DFT results

crystal; space group; method; remark; E_f [eV per atom]
ordered Sr₃Si₀.₅Ge₀.₅O; Imm2; r2SCAN+D3(BJ); doubtful: it includes the strain energy of another functional's geometry; -1.58
LiCu2AsS4; I-42m; PBEsol; -; -0.45
Rb₂ZrBr₆; Fm-3m; PET-MAD-S 1.6 (machine-learned potential); -; -1.99
Li3LuBr6; R3; PBEsol+D3; -; -1.96
Hf3Si; Pm-3m; rSCAN; doubtful: it includes the strain energy of another functional's geometry; -0.29
MnCo₂In; Fm-3m; r2SCAN; -; 0.01
ordered TiPtGe₀.₅Si₀.₅; P-4m2; r2SCAN; -; -1.03
NbRhAl₂; P4/mmm; RPA@r2SCAN; -; -0.71
Mg3ZnSTe3; R3m; TM; -; -0.82
GaAlIn2NAs3; Pmm2; PET-OMAD-S (machine-learned potential); -; -0.14
NaCaLaCl₆; P3; PET-MAD-S 1.6 (machine-learned potential); -; -2.62
Co₅SbTe₂; I4/mmm; SOGGA; doubtful: it includes the strain energy of another functional's geometry; -0.03